{"formula": "NaO2Br", "sg": "P21/c", "case": "Cl substituting for Br, 25% Cl", "xc": "r2SCAN50", "calculated maximum gap around the Fermi energy [eV]": 7.044, "calculated HOMO-LUMO gap [eV]": 7.044}